First-principles data

amorphous In-Ga oxide (In:Ga = 1:2), Ga atom (bonded to 4 O at 1.84 to 1.92 Å), defect-free, quenched sample 3 / HSE06 on r2SCAN geometries (remark: such values missed their lab check; a learned potential made the glass) / quadrupole coupling C_Q of ⁷¹Ga -15.3 MHz
α-quartz silica in P3221, #154, complex formed by a vacant oxygen site and a fluorine substitutional on oxygen, net spin moment: 1 μB for charge 0, 0 μB for charge -1, metastable defect configuration for charge -1 / HSE06 (remark: such values missed their lab check) / emission width at 0 K (hole capture at charge -1) 0.67 eV
perovskite SrZrO3 with 2 interstitial H and 1 Sr vacancy in 8 formula units, lowest arrangement found, stress-free, space group Pm / DD-PBE0 on r2SCAN+rVV10 geometries (remark: not checked against measurements) / calculated band gap 5.57 eV
wurtzite gallium nitride in P63mc, #186, complex formed by a beryllium interstitial defect and a zinc substitutional on gallium, charge +1, Cs symmetry, local vibrational mode: the 2nd highest of 7 / r²SCAN (remark: may lie within the host's longitudinal optical band) / share of the mode's kinetic energy (on the defect's Be) 0.36 / share of the mode's kinetic energy (on an N 1.65 Å from the defect's Be, the higher in share of 2 such) 0.20 / share of the mode's kinetic energy (on an N 1.65 Å from the defect's Be, the lower in share of 2 such) 0.20 / angle of the motion from the c axis (for the defect's Be) 88 degrees